DFT results

HSE06-D3(BJ) on r2SCAN+rVV10 geometries predicts that a bilayer of WSiGeN4 (N-Ge-N-W-N-Si-N from the bottom) on MoSi2N4 midway between AbBcBbA BaAcAaB and AbBcBbA CbBaBbC stacking (stacking listed bottom to top, anions in uppercase, layers strained to a common in-plane lattice constant) (remark: not checked against measurements; sensitive to the layer spacing, which this method didn't relax) has a stacking energy relative to AbBcBbA BaAcAaB of 46.89 meV per unit cell. RPBE on rescaled PBEsol geometries gives a kink in the A-type step on the (111) surface of Pt (space group Fm-3m) (non-reconstructed (659) vicinal model, 9.7 Å between kinks, 9.1 Å terraces) (remark: the same calculation in r2SCAN+rVV10 missed its lab check) a kink creation energy of 132 meV, an average distance between independent, thermally generated kinks as estimated at 25 °C of 24 nm, an average distance between independent, thermally generated kinks as estimated at 200 °C of 3.8 nm and an average distance between independent, thermally generated kinks as estimated at 400 °C of 1.6 nm. PBEsol gives TiAl (space group P4/mmm) (CuAu-type (L1₀), [110] tension under uniaxial stress) (remark: not checked against measurements; in r2SCAN an instability sets in before the peak) an engineering strain at the peak of the tensile stress–strain curve of 13.8 %. LAK ΔSCF on r2SCAN geometries predicts that an O atom (bonded to 3 Hf at 2.08 to 2.16 Å and 1 Ti at 2.23 Å; 2.9 Å from the defect's centre; 2.2 Å into the monoclinic HfO2(010) from the electrode's outer plane) at an O vacancy (2.2 Å into the monoclinic HfO2(010) from the electrode's outer plane) in a stack of monoclinic HfO2(010) between TiN(001) electrodes (remark: atoms' shifts narrowly missed their lab check; one small model of the interface; the stack has a lower, rebuilt form) has an O 1s chemical shift relative to the same atom in the absence of the defect of -0.13 eV. r2SCAN on HSE06 geometries predicts that a pair made of Nb incorporated on the Hf sublattice and Ba incorporated on the Hf sublattice in monoclinic HfO2 (charge 0, spin 1/2, about C1 symmetry, nucleus: Hf with 7 O at 2.03 to 2.22 Å, 2.17 Å from the atom with the most spin) (remark: this charge is never the stable one; the isotropic part lacks core polarization) has an isotropic component of the ¹⁷⁷Hf hyperfine tensor of -9.81 MHz and a ¹⁷⁷Hf anisotropic hyperfine parameter b (A∥ = a + 2b) of -0.56 MHz. ωB97M-V//ωB97X-D3(BJ) predicts that the gas-phase dissociation CrO2(OH)(OtBu) → CrO2(OtBu) + OH (remark: not checked against measurements; the double hybrid and the other functionals disagree) has an energy required to break the bond at T = 0 K of 3.21 eV. LAK on r2SCAN geometries predicts that a Ga atom (bonded to 5 O; 2.92 Å from the defect) at interstitial H (charge -1; as a hydroxyl; nearest metals Ga at 2.5 Å, Ga at 2.6 Å, Ga at 2.9 Å, Ga at 3.2 Å and Ga at 3.2 Å) in amorphous Ga2O3 (remark: such values missed their lab check; a learned potential made the glass; it may ionize in a larger cell; metals trap two of the electrons) has a ⁷¹Ga quadrupolar coupling constant C_Q of 26.4 MHz. r2SCAN molecular dynamics gives a recoiling Ga atom in GaN (space group P63mc) (wurtzite structure, bonded to 4 N, 192-atom cell at 0 K, kicked about 3° off [11-20], 33° from pointing at a bonded neighbour, on a line that passes 0.2 Å from the Ga atom 3.2 Å ahead, one trajectory after a recoil of 74 eV) (remark: the pseudopotentials are a few % off in the closest collision) a recoil atom kinetic energy after 57.84 fs of 1.13 eV, a recoil atom kinetic energy after 85.84 fs of 0.17 eV, a recoil atom kinetic energy after 129.03 fs of 0.41 eV, a recoil atom kinetic energy after 193.81 fs of 1.53 eV, a recoil atom kinetic energy after 290.8 fs of 0.28 eV and a recoil atom kinetic energy after 434.26 fs of 0.36 eV.